DFT results

V3Cr2Al2 (R-3m) by PBEsol -> volume 13 Å³ per atom
Sc6Te2Se (C2/m) by PBEsol -> volume 22 Å³ per atom